compound	symmetry	system	theory	Seebeck coefficient with 10²¹ holes per cm³ at 900 K, with scattering in proportion to the density of states [μV/K]
rutile GeO2	P42/mnm	temperature: 900, bands: hse06, doping: 21	Boltzmann transport with scattering in proportion to the density of states (r2SCAN's bands fitted to HSE06's, with spin-orbit coupling)	66